DFT results

TiAs2S6 in #146, ε_biax = +0.75% in the (0001) plane
functional: HSE06+D3
out-of-plane strain normal to (0001): -0.043 %

TaMo6 in R-3m, -1% biaxial strain in the (0001) plane
functional: r2SCAN meta-GGA
out-of-plane strain normal to (0001): 1.031 %

LiSrZnF6 in P312, -0.75% biaxial strain in the (0001) plane
functional: r2SCAN meta-GGA
out-of-plane strain normal to (0001): 0.786 %

Li3NbS3Te in #160, ε_biax = +1% in the (0001) plane
functional: r2SCAN meta-GGA
out-of-plane strain normal to (0001): -1.084 %

SrCa2As2 in P-3m1, -1.2% biaxial strain in the (0001) plane
functional: r2SCAN meta-GGA
out-of-plane strain normal to (0001): 1.285 %

BaPbBO3Br in #143, ε_biax = -1.2% in the (0001) plane
functional: r2SCAN meta-GGA
out-of-plane strain normal to (0001): 1.376 %

Ga2NAs in P3m1, -0.5% biaxial strain in the (0001) plane
functional: r2SCAN meta-GGA
out-of-plane strain normal to (0001): 0.232 %

Be6S5O in #157, ε_biax = +1.6% in the (0001) plane
functional: r2SCAN meta-GGA
out-of-plane strain normal to (0001): -0.516 %

InGaSSe in #156, ε_biax = +0.75% in the (0001) plane
functional: r²SCAN+D3(BJ)
out-of-plane strain normal to (0001): -0.511 %

SiGe in #187, ε_biax = -0.5% in the (0001) plane
functional: r2SCAN meta-GGA
out-of-plane strain normal to (0001): 0.129 %

Cd2SSe in #160, ε_biax = +3% in the (0001) plane
functional: r2SCAN meta-GGA
out-of-plane strain normal to (0001): -2.630 %

PbSnSSe in #166, ε_biax = -1% in the (0001) plane
functional: r2SCAN meta-GGA
out-of-plane strain normal to (0001): 1.018 %

Ga2B4As3Sb3 in P3m1, +2% biaxial strain in the (0001) plane
functional: r2SCAN meta-GGA
out-of-plane strain normal to (0001): -0.604 %

ZnS in R3m, +1.5% biaxial strain in the (0001) plane
functional: HSE06 hybrid DFT
out-of-plane strain normal to (0001): -0.892 %

ZrMoSe3Te in P3m1, -1% biaxial strain in the (0001) plane
functional: r²SCAN+rVV10
out-of-plane strain normal to (0001): 0.582 %

Si5C in P3m1, -1.6% biaxial strain in the (0001) plane
functional: r2SCAN meta-GGA
out-of-plane strain normal to (0001): 0.704 %

Mg2EuAs2 in #164, ε_biax = -1% in the (0001) plane
functional: GGA-PBEsol
out-of-plane strain normal to (0001): 0.665 %

Sn3S5Se in #157, ε_biax = +1.5% in the (0001) plane
functional: r²SCAN+D3(BJ)
out-of-plane strain normal to (0001): -1.244 %

MoRuIrO6 in #156, ε_biax = -0.5% in the (0001) plane
functional: r2SCAN meta-GGA
out-of-plane strain normal to (0001): 0.397 %

Ga3P2As in #156, ε_biax = -3% in the (0001) plane
functional: r2SCAN meta-GGA
out-of-plane strain normal to (0001): 1.356 %

GeSi3 in #156, ε_biax = -1.2% in the (0001) plane
functional: r2SCAN meta-GGA
out-of-plane strain normal to (0001): 0.364 %

CaCu4P2 in #166, ε_biax = +1% in the (0001) plane
functional: r2SCAN meta-GGA
out-of-plane strain normal to (0001): -0.683 %

Cd2Zn3S2Te3 in #160, ε_biax = +0.8% in the (0001) plane
functional: HSE06 hybrid DFT
out-of-plane strain normal to (0001): -0.523 %

Ga3AlN4 in #156, ε_biax = +2.4% in the (0001) plane
functional: r2SCAN meta-GGA
out-of-plane strain normal to (0001): -1.164 %

In2Al5As6Sb in #160, ε_biax = -0.75% in the (0001) plane
functional: r2SCAN meta-GGA
out-of-plane strain normal to (0001): 0.375 %

Sn2ZrSe6 in R-3, -3.6% biaxial strain in the (0001) plane
functional: r²SCAN+D3(BJ)
out-of-plane strain normal to (0001): 2.448 %

SrAl2C2 in #164, ε_biax = +0.5% in the (0001) plane
functional: r2SCAN meta-GGA
out-of-plane strain normal to (0001): -0.171 %

InAlMo2O8 in #164, ε_biax = -0.5% in the (0001) plane
functional: r2SCAN meta-GGA
out-of-plane strain normal to (0001): 0.571 %

Cd2Hg2ZnS5 in #160, ε_biax = +0.75% in the (0001) plane
functional: HSE06 hybrid DFT
out-of-plane strain normal to (0001): -0.610 %

CaAu2AgZn2 in #164, ε_biax = -3% in the (0001) plane
functional: r2SCAN meta-GGA
out-of-plane strain normal to (0001): 4.661 %

MgZn5S3Se3 in #156, ε_biax = +1.2% in the (0001) plane
functional: r2SCAN meta-GGA
out-of-plane strain normal to (0001): -0.742 %

Ca2AsPS6 in R3, -1% biaxial strain in the (0001) plane
functional: HSE06+D3
out-of-plane strain normal to (0001): 0.395 %